Computed values

Crystal; Symmetry; Case; Method; Workfunction [eV]
La2RuPd; Fm-3m; (110) surface, 5.0 Å film; DFT-PBEsol; 2.8